Simulation summary

## amorphous TiSi<sub>2</sub>O<sub>6</sub> network, one Xe atom, at one cell's bottleneck, in a ring of 4 Ti, 4 Si and 8 O atoms, centred 1.49 Å from the nearest atom of the undisturbed glass, closest contact Xe to O 2.76 Å, at the transition state
r2SCAN+rVV10 results
remark: a learned potential made the glass; bonds of the glass change
net Bader charge of the xenon atom: 0.14 e
max. glass-atom displacement: 1.47 angstrom
deformation energy of the glass: 2.11 eV